Computed values

When MoO2Cl2 adsorbed on a full inhibitor layer of hexafluoroacetylacetone (enol) (bound by Hhfac + OH* → C5HO2F6* + H2O; 2.7 per nm²), less one molecule per cell, on a-Al2O3 with a surface OH coverage of 7.2 per nm² (1.11 nm² of surface per supercell) is calculated with rev-vdW-DF2//r2SCAN+rVV10 (remark: not checked against measurements; one patch of a glass that a learned potential made; the slab has a lower form), the molecular E_ads, negative for exothermic adsorption is -0.48 eV.
We ran r2SCAN+rVV10 on the reaction [C4H7O2]* + HfCp(NMe2)3 → NMe2* + [C4H7O2]Hf(C5H5)(NMe2)2 (HfCp(NMe2)3 = (cyclopentadienyl)tris(dimethylamido)hafnium) at a full inhibitor layer of butanoic acid (bound by nPrCOOH + OH* → C4H7O2* + H2O; 3.4 per nm²), less one molecule per cell, on a-SiO2 with a surface OH coverage of 4.1 per nm² (1.45 nm² of surface per supercell) (remark: not checked against measurements; one patch of a glass that a learned potential made; the by-product is still bonded; the slab has a lower form) and found that its ΔE (separated reactants → intermediate with by-product still attached) is 0.10 eV.
When rock salt Al0.67Sc0.33N with B on 4.17% of the cation sites (stress-free, one quasi-random Al30Sc16B2N48 cell) is calculated with r2SCAN+rVV10, the ECN of Al is 5.6, the mean bond length of aluminum atoms is 2.056 Å, the ECN of Sc is 5.8, the mean bond length of scandium atoms is 2.164 Å, the ECN of B is 3.0 and the mean bond length of boron atoms is 1.498 Å.
When a substitutional fluorine impurity (F_O) in low-density (4.75 g cm⁻³) amorphous InGaZnO4 (threefold O site in the pristine host, with Ga at 1.83 Å, Zn at 2.00 Å and In at 2.06 Å) is calculated with r²SCAN (remark: a learned potential made the glass; not checked against measurements; one site in one model), the reaction energy for filling the oxygen vacancy with ½F2 (charge state 0 → +1, Fermi level at the CBM, negative if favorable) is -4.36 eV and the reaction energy for filling the oxygen vacancy with ½F2 (charge state +2 → +1, Fermi level at the CBM, negative if favorable) is -4.84 eV.